Simulation summary

Calculations on KNaMgH4 (space group Cmcm) with r2SCAN yield an E_form of -0.30 eV per atom.
With r2SCAN, we obtain for tetragonal Y2MgAu4Si3 (space group No. 115) an E_form of -0.66 eV per atom.
Calculations on monoclinic Sr4BiAt5 (space group No. 12) with r²SCAN+rVV10 yield an E_form of -1.56 eV per atom.
With r2SCAN, we obtain for monoclinic CuAg5 (space group No. 12) an E_form of 0.06 eV per atom.
With r2SCAN, we obtain for monoclinic NbNi2Pt8 (space group No. 12) an E_form of -0.31 eV per atom.
With r2SCAN, we obtain for tetragonal HfTa2Al4 (space group No. 139) an E_form of -0.36 eV per atom.
Calculations on cubic MnRhCuSn (space group No. 216) with r2SCAN yield an E_form of -0.27 eV per atom.
With r²SCAN+rVV10, we obtain for monoclinic C6H5N3O (space group No. 14) an E_form of -0.18 eV per atom.